{"compound": "TaMoSe4", "space_group": "Pm", "method": "r2SCAN+D3(BJ)", "cell length a [Å]": 5.871, "lattice parameter b [Å]": 3.385, "lattice parameter c [Å]": 6.670, "volumetric mass density [g/cm^3]": 7.778, "mean NN distance [Å]": 2.548, "β (conventional cell) [°]": 107.3}
{"compound": "W4MoC5", "space_group": "P-6m2", "system": "Ta dopant on a W site (site 1 of 2), 1-in-16 replacement", "method": "r2SCAN", "cell length a [Å]": 2.917, "lattice parameter c [Å]": 14.18, "mean distance between the dopant and its 6 nearest neighbours [Å]": 2.233, "relative change in mean atomic volume [%]": 0.457}